We ran PET-OMat-S (machine-learned potential) on MgZrN2 (space group R-3m, rhombohedral) (-1% biaxial strain in the (0001) plane) and found that its energy relative to the unstrained cell is 3.536 meV/atom and its mean in-plane stress, positive in tension is -4.920 GPa. We ran SevenNet-l3i5+D3(BJ) (machine-learned potential) on As2SSe2 (space group R-3m, rhombohedral) (-2.25% biaxial strain in the (0001) plane, other dimensions held) and found that its energy relative to the unstrained cell is 9.986 meV/atom and its mean in-plane stress, positive in tension is -3.680 GPa. We ran MACE-MPA-0 (machine-learned potential) on HfTaIn4 (space group P4/mmm, tetragonal) (-1% biaxial strain in the (001) plane) and found that its energy relative to the unstrained cell is 2.246 meV/atom and its mean in-plane stress, positive in tension is -1.644 GPa. We ran MACE-MPA-0+D3(BJ) (machine-learned potential) on In3Ga5P2As6 (space group R3m) (+0.8% biaxial strain in the (0001) plane) and found that its energy relative to the unstrained cell is 1.252 meV/atom and its mean in-plane stress, positive in tension is 1.016 GPa. We ran N12 on Ga2InAsSb2 (space group Imm2) (+1.5% uniaxial strain along [001]) and found that its energy relative to the unstrained cell is 1.065 meV/atom and its uniaxial stress, positive in tension is 0.858 GPa. We ran DFT (LDA) on Ga4AlP4Sb (space group Imm2) (-1% biaxial strain in the (001) plane) and found that its energy relative to the unstrained cell is 1.786 meV/atom and its mean in-plane stress, positive in tension is -1.371 GPa. We ran DFT-PBEsol on ZnAl2Se4 (space group P-42m) (+1.5% uniaxial strain along [110]) and found that its energy relative to the unstrained cell is 1.306 meV/atom and its uniaxial stress, positive in tension is 1.223 GPa. We ran TM on Ga2AlP3 (space group I-4m2, tetragonal) (+0.75% biaxial strain in the (001) plane) and found that its energy relative to the unstrained cell is 0.719 meV/atom and its mean in-plane stress, positive in tension is 0.917 GPa. When ordered Sn0.25Si0.75 (space group R-3m, rhombohedral) (-3% biaxial strain in the (0001) plane) is calculated with DFT-r2SCAN, the energy relative to the unstrained cell is 24.68 meV/atom and the mean in-plane stress, positive in tension is -5.684 GPa. When Cd2Zn3S2Te3 (space group R3m, rhombohedral) (+2.4% biaxial strain in the (0001) plane) is calculated with r²SCAN+D4, the energy relative to the unstrained cell is 9.191 meV/atom and the mean in-plane stress, positive in tension is 2.208 GPa. When CdHg5S4Te2 (space group P3m1, trigonal) (+1% uniaxial strain along [11-20]) is calculated with DFT-PBEsol, the energy relative to the unstrained cell is 0.374 meV/atom and the uniaxial stress, positive in tension is 0.423 GPa. We ran MACE-MPA-0 (machine-learned potential) on RuNi3Si8 (space group Pm-3m) (+1.6% biaxial strain in the (001) plane) and found that its energy relative to the unstrained cell is 2.899 meV/atom and its mean in-plane stress, positive in tension is 2.162 GPa. We ran PET-OMat-S (machine-learned potential) on Li3Ga (space group Fm-3m) (-3.6% biaxial strain in the (110) plane) and found that its energy relative to the unstrained cell is 9.179 meV/atom and its mean in-plane stress, positive in tension is -2.771 GPa. We ran PET-OMAD-S (machine-learned potential) on SrAl2Te4 (space group P4/nbm, tetragonal) (-3% biaxial strain in the (110) plane) and found that its energy relative to the unstrained cell is 12.10 meV/atom and its mean in-plane stress, positive in tension is -2.127 GPa. We ran PET-OMAD-S (machine-learned potential) on BeTe (beryllium telluride) (space group F-43m, cubic) (+1.2% biaxial strain in the (110) plane) and found that its energy relative to the unstrained cell is 2.615 meV/atom and its mean in-plane stress, positive in tension is 1.543 GPa. We ran r²SCAN+D3(BJ) on 3R-zinc indium sulfide (+1.5% biaxial strain in the (0001) plane) and found that its energy relative to the unstrained cell is 4.078 meV/atom and its mean in-plane stress, positive in tension is 1.873 GPa.